Within HSE06, AgZn2BO4 in I-42m (remark: or more) is found to have a least vertical distance from the electrons' band to the next, near its edge, in HSE06 of 3 eV.